First-principles data

β-Si3N4 (P63/m), started as P63 by PET-OMAD-S (machine-learned potential) → relative total energy (P31c phase taken as zero) 2.95 meV atom⁻¹